Calculated properties

Q: What does DFT-r2SCAN give for CrV₇Si₃BO₁₆ in R3m, #160?
A: The formation energy is -2.54 eV per atom.

Task: estimate the DFT-r2SCAN result for BaMgGeTe₄ in I4̄, #82.
Answer: electronic permittivity by r2SCAN 6.92

Task: estimate the DFT-HSE06 result for Al₄GeO₈ in P2₁/c, #14.
Answer: computed band gap 5.94 eV

Q: What does DFT-r2SCAN give for Mn₂Al₉ in C2/m, #12?
A: The volume is 14.9 Å³ per atom.

Task: estimate the r2SCAN+rVV10 result for Be(NO₃)F in P2₁2₁2₁, #19.
Answer: density 1.77 g/cm³, energy above competing phases 10 meV/atom and cohesive energy 4.52 eV/atom

Task: estimate the DFT-r2SCAN result for Cs₂SrSnI₆ in P2₁/c, #14.
Answer: computed least direct gap 3.27 eV

Task: estimate the SCAN result for La3AlO in Pm-3m.
Answer: net magnetic moment 0.00 μB per atom

Q: What does DFT-r2SCAN give for CuHfWS₄ in Imm2, #44?
A: The formation energy is -1.04 eV per atom.